Compound; Case; Method; Smallest ∠(O–Ti–O) [deg]; Largest angle subtended at Ti by two O atoms [deg]
gaseous Ti(C5Me5)(OMe)3; name: trimethoxo(pentamethylcyclopentadienyl)titanium; ωB97X-D3(BJ); 100; 105